Computed values

We ran PBEsol on tetragonal CrFe₂ZnN [No. 123] and found that its polycrystalline transverse sound velocity is 4.091 km/s and its Θ_D (elastic) is 620.3 K.